formula  space group  system  method  remark  result  experiment
RhCu7  P4/mmm, no. 123  -  r2SCAN  -  mass density 9.643 g cm⁻³; nearest-neighbor distance averaged over all atoms 2.529 Å; unit-cell parameter a 3.621 Å; c-axis length 7.194 Å; average nearest-neighbor distance at the 12-coordinate Rh site 2.577 Å  -
ZrNi6Al  P4/mmm, no. 123  under biaxial strain of -3% in the (110) plane  MACE-MPA-0 (machine-learned potential)  -  cell volume per atom 11.9 Å³ per atom  -
NbMo2Si6  C222  -1% biaxial strain in the (001) plane  SevenNet-0 (machine-learned potential)  -  cell volume per atom 13.9 Å³ per atom  -
ferroelectric LiNbO3  R3c  -  MN12-SX  -  theoretical lowest direct bandgap 5.429 eV  smallest direct gap = 4.3 eV (single crystal, 298 K, direct transition)
Ba2CuAgGe6  Amm2, no. 38  -  PBEsol  -  B0 67 GPa  -
Ba2PdO4  Cmmm  -  LDA  doubtful: it includes the strain energy of another functional's geometry  ΔEf -1.90 eV atom⁻¹  -
chalcopyrite ZnSnSb2  -  -  r2SCAN  -  maximum zone-centre phonon frequency ω_max of the modelled cell 199.6 cm^-1  -
MnNiSe2  P-4m2, no. 115  -  rVV10  -  mass density 5.924 g cm⁻³; nearest-neighbor distance averaged over all atoms 2.363 Å; unit-cell parameter a 3.698 Å; c-axis length 5.568 Å; average nearest-neighbor distance at the 8-coordinate Ni site 2.489 Å  -